Calculated properties

| crystal | system | method | remark | ²⁹Si Fermi contact term [MHz] | anisotropic HF interaction constant b for ²⁹Si (defined by A∥ = a + 2b) [MHz] |
|---|---|---|---|---|---|
| Si (silicon) | Pt–C defect pair (Pt_Si–C_i), charge -1, spin 1/2, about Cs symmetry, nucleus: Si with 4 Si at 2.30 to 2.36 Å, 3.36 Å from the atom with the most spin, mean of 2 alike | DD-PBE0 on HSE06 geometries | the isotropic part lacks core polarization | -23.5 | -3.44 |